SnYCsCl$_6$ [P312, trigonal] / DFT (LDA) (remark: doubtful) / electron effective mass: 2.02 electron masses
SnSr$_2$I$_6$ [C2/m, monoclinic], 2D form, 2 layers / HLE17 / computed band gap: 3.09 eV